intermetallic Gd$_{2}$Zn$_{2}$Cu (#12) by PBEsol => polycrystalline longitudinal sound velocity 3.392 km s⁻¹, transverse sound velocity v$_{t}$ of the polycrystalline aggregate 1.564 km s⁻¹, Debye temperature from elastic constants 192.4 K
intermetallic TaCo$_{5}$ (#12) by r2SCAN => polycrystalline longitudinal sound velocity 5.346 km s⁻¹, transverse sound velocity v$_{t}$ of the polycrystalline aggregate 2.761 km s⁻¹, Debye temperature from elastic constants 404.8 K
TaMo2 (Fd-3m), on the lattice of TaV2 by MACE-MPA-0 (machine-learned potential) => polycrystalline longitudinal sound velocity 6.822 km s⁻¹, transverse sound velocity v$_{t}$ of the polycrystalline aggregate 2.683 km s⁻¹, Debye temperature from elastic constants 366.0 K
MgVF$_{6}$ (magnesium vanadium fluoride) (#225) by MACE-MPA-0 (machine-learned potential) => polycrystalline longitudinal sound velocity 7.024 km s⁻¹, transverse sound velocity v$_{t}$ of the polycrystalline aggregate 3.931 km s⁻¹, Debye temperature from elastic constants 529.5 K